First-principles data

As measured, AlLaO3 (R-3c) has a = 3.792 Å (pseudocubic perovskite, single crystal, pseudocubic cell). Within PBEsol, rhombohedral AlLaO₃ [R-3c, no. 167] is found to have a length of lattice vector a of 5.360 Å and a cell parameter along the c axis of 13.06 Å.
Within PET-OMAD-S (machine-learned potential), the (11-20) Pb₄SnSe₅ surface [R-3m, no. 166] (t_film = 8.7 Å) is found to have a γ_surf of 0.32 J/m2.
SnSi₂Ge₃ [Imm2, no. 44] was studied in HSEsol, where its calculated direct gap Eg,dir equals 1.112 eV.
A neutral O interstitial in RhPt [R-3m, no. 166] (Pt-rich environment, 32 atoms per supercell) was studied in PBEsol (remark: doubtful), where its formation enthalpy equals 2.31 eV.
A Si-for-Sb substitution (next to 1 Al and 3 Ga) in GaAl₂Sb₂As [P3m1, no. 156] (substituted fraction x = 1/8) was studied in PBE, where its length of lattice vector a equals 4.236 Å, its cell parameter along the c axis equals 10.49 Å, its mean dopant–neighbour distance over the 4 closest atoms equals 2.442 Å and its atomic volume change ΔΩ/Ω0 equals -2.484 %.
In₃Al₂As₂P₃ [Cm, no. 8] was studied in PBE, where its E_form equals -0.35 eV atom⁻¹.
Within LDA, neutral Mo on the Te site (site 1 of 2) in a sheet of MoTe₂ (Te-rich environment, 36 atoms per supercell) (remark: doubtful: it includes the strain energy of another functional's geometry) is found to have a formation enthalpy of 4.25 eV.
Within r²SCAN, an In-for-Ge substitution in Pt₄GeSi [Cmmm, no. 65] (substituted fraction x = 1/4) is found to have a substitution energy of 0.69 eV.
A two-dimensional structure of Sr₂SbPSe₆ was studied in PBEsol (remark: doubtful: the cell and its end members may not have kept one structure), where its mixing energy relative to isostructural SrSbSe₃ and SrPSe₃ sheets equals 10.72 meV per atom.
Within PBE, the (001) surface of MgCuAl2 [Cmcm] (10.6 Å film) (remark: doubtful: it includes the strain energy of another functional's geometry) is found to have a γ_surf of 1.36 J/m2.
Within LDA, a sheet of alpha-SnO [P4/nmm] (4 layers) is found to have an energy of cleavage of 0.57 J/m2.
A neutral Se interstitial in Ge₄SSeTe₂ [Pm, no. 6] (biaxially strained by -1.5% in the (010) plane (ordered-cell indices), supercell of 32 atoms) was studied in PBEsol, where its max. displacement of host atoms equals 2.156 Å.
Fe substituting for Mo (next to 3 S and 3 Te) in Mo2SSeTe2 [P3m1] (1 in 8) was studied in MACE-MPA-0 (machine-learned potential) (remark: doubtful: it includes the strain energy of another functional's geometry), where its substitution energy equals 1.71 eV.
A neutral In-on-Ta antisite in Ta6InSn [Pm-3] (32-atom cell, from the pure elements) was studied in PET-MAD-S 1.6 (machine-learned potential), where its formation enthalpy equals 0.63 eV.
PbSnSTe [R3m, no. 160] was studied in PET-OMat-S (machine-learned potential) (remark: doubtful: the cell is unstable against strain in DFT), where its elastic stiffness constant C44 equals 11.26 GPa, its VRH Poisson's ratio equals 0.339, its longitudinal sound velocity vl (polycrystalline) equals 2.740 km/s, its polycrystalline shear wave velocity equals 1.354 km/s and its Debye characteristic temperature from elastic data equals 145.7 K.
The (010) surface of ZrTiSiGe [P21/m] (3.7 Å film) was studied in PBE, where its E_vac − EF equals 3.66 eV.